DFT results

According to one-shot HSE06 on r²SCAN+rVV10 orbitals and geometries, a free-standing (011) slab of monoclinic (P21/c) ZrO2 with 8 cation layers (each face with 1 extra O in peroxide form per 38 Å² surface cell) (remark: not checked against measurements; the k-mesh can miss a band edge) has an ionisation energy (mean of both faces) of 7.74 eV, an electron affinity (mean of both faces) of 2.57 eV and a calculated band gap (counting any surface states) of 5.2 eV.

According to one-shot HSE06 on r²SCAN+rVV10 orbitals and geometries, an isolated slab with 5 metal-atom layers built from bulk P42/nmc Hf0.5Zr0.5O2 in the (101) orientation (clean film at a biaxial strain of +3%, Hf planes alternating with Zr planes, indexed to a 3.6 × 3.6 × 5.2 Å bulk cell) (remark: not checked against measurements; it may have no barrier to the lower form; only metastable; the k-mesh can miss a band edge) has an ionisation energy (polarization's positive face) of 7.60 eV, an ionisation energy (polarization's negative face) of 7.71 eV, an electron affinity (polarization's positive face) of 2.18 eV, an electron affinity (polarization's negative face) of 2.29 eV and a calculated band gap (counting any surface states) of 5.4 eV.

According to r²SCAN+rVV10, a free-standing (011) film of 8 cation layers cut from polar orthorhombic (Pca21) HfO2 (polar axis c, with 3 NH3 taken up on each face per 37 Å² cell) (remark: the same calculation in HSE06 missed its lab check; some molecules are loosely bound and turn easily; sensitive to the arrangement of H; the k-mesh can miss a band edge) has an ionisation energy (from the bulk band edge, polarization's positive face) of 4.69 eV and an ionisation energy (from the bulk band edge, polarization's negative face) of 5.87 eV.

At the r²SCAN+rVV10 level, a free-standing (110) film of 16 cation layers cut from rock salt (Fm-3m) MgO (bare) (remark: not checked against measurements; the k-mesh can miss a band edge) shows an ionisation energy (mean of both faces) of 4.86 eV, an electron affinity (mean of both faces) of 2.19 eV and a calculated band gap (counting any surface states) of 2.7 eV.